Calculated properties

With PBEsol+DMFT, we obtain for Mn2CoSn [F-43m] a largest lasting moment of a d shell in the paramagnet of 3.101 μB and a largest instantaneous moment of a d shell of 3.350 μB.
Calculations on ditungsten nitride [P6₃/mmc] with r2SCAN+SOC yield a density of states within about 0.4 eV of the Fermi level of 0.483 states/eV per atom.